Simulation summary

PBEsol predicts that an unsupported (110) film with a thickness of 1.2 nm, made of CoAl (cobalt aluminide) in Pm-3m (number of atomic layers N = 6) has a relaxed interlayer distance between layers 1 and 2 from the top of 2.011 Å, a relaxed interlayer distance between layers 2 and 3 from the top of 1.990 Å and a relaxed interlayer distance between layers 3 and 4 from the top of 1.996 Å.